Calculated properties

With MACE-MPA-0 (machine-learned potential), we obtain for the Sn_Zr defect in Hf₃ZrO [R-3m, No. 166] (1 in 7) a substitution energy E_sub of -0.44 eV.

Calculations on the Sb_Ge defect in Sr₄GeTeI₂ [P2/m, No. 10] (1 in 4) with PBEsol+D3(BJ) (remark: doubtful: it includes the strain energy of another functional's geometry) yield a substitution energy E_sub of -1.25 eV.

With SevenNet-0 (machine-learned potential), we obtain for the neutral V_Ag defect in IrAgCu₆ [P4/mmm, No. 123] (32-atom cell, from the pure elements) a formation energy of 0.80 eV.

With DFT (LDA), we obtain for the (101) surface of MgTi [P4/nmm] (16.4 Å film) a mean density of states in a window of roughly ±0.2 eV centred on EF of 0.775 states/eV per atom.